First-principles data

DFT (r2SCAN) gives In$_{4}$Sn$_{3}$ [P2$_{1}$/m, no. 11] an average partial charge on indium by Bader partitioning of 0.07 e and an average partial charge on tin by Bader partitioning of -0.10 e. DFT (r2SCAN) gives AlRhO2 [P63/mmc] a free-carrier plasma frequency of 5.60 eV, a v$_{F}$,rms of 5.02 ×10⁵ m/s, a product of electrical resistivity ρ and carrier mean free path λ of 10.2 ×10⁻¹⁶ Ω m², a smallest principal plasma frequency of 1.09 eV, a maximum plasma energy ħω_p of 6.82 eV and a product of bulk resistivity and mean free path (ρ$_{0λ}$) along the optimal axis of 7.08 ×10⁻¹⁶ Ω m².